| crystal | symmetry | system | theory | average distance d_avg from P to the 4 nearest atoms [Å] |
|---|---|---|---|---|
| In2Al2AsPSb2 | Pmm2 | (2+2) SL | GGA-PBE | 2.550 |